First-principles data

When Ti3O2F [#123] is calculated with r2SCAN, the theoretical density is 4.60 g/cm³ and the total density of states (TDOS) at E_F is 0.318 per eV per atom.